With r²SCAN, we obtain for TiSi2 in Cmcm, No. 63 (C49 structure, axes a < c < b, in tension along [100], other stresses relaxed) (remark: not checked against measurements; approximate; only a few wavevectors were tested) an ideal strength (true stress, limited by elastic instability) of 22.7 GPa and a relative elongation ΔL/L0 at the first loss of stability of 13.7 %.

Calculations on RhAl in Pm-3m (in tension along [111], other stresses relaxed) with r²SCAN (remark: not checked against measurements; approximate; only a few wavevectors were tested) yield a soft-phonon-limited theoretical strength (true stress) of 22.5 GPa and a relative elongation ΔL/L0 at the first loss of stability of 16.7 %.

With r²SCAN, we obtain for ZrO2 in P42/nmc (tetragonal structure, in tension along [100], other stresses relaxed) (remark: not checked against measurements; approximate; only a few wavevectors were tested) a soft-phonon-limited theoretical strength (true stress) of 4.73 GPa and a relative elongation ΔL/L0 at the first loss of stability of 2.1 %.

With r²SCAN, we obtain for V in Im-3m (in tension along [111], other stresses relaxed) (remark: not checked against measurements; approximate; only a few wavevectors were tested) an ideal strength (true stress, limited by elastic instability) of 28.1 GPa and a relative elongation ΔL/L0 at the first loss of stability of 27.2 %.